Simulation summary

EuAlF5 in C2/c, monoclinic; GGA-PBE; net magnetization 1.0 μB/atom
BaAl2Se4 in Cccm; HSEsol; net magnetization 0.0 μB/atom
LaCuAs2 in P4/nmm, tetragonal; r²SCAN; net magnetization 0.0 μB/atom
Rh2IrZn5 in Pnma, orthorhombic; r²SCAN+rVV10; net magnetization 0.0 μB/atom
MgTa2Rh4Ir4 in P4/mmm; GGA-PBE; net magnetization 0.0 μB/atom
Gd6MnSn2 in P-62m; GGA-PBE; net magnetization 4.9 μB/atom
TlMn3AlO8 in R-3m; r²SCAN+rVV10 (remark: the magnetic order is undecided); net magnetization 0.7 μB/atom
PbSe in R3c; r²SCAN+rVV10; net magnetization 0.0 μB/atom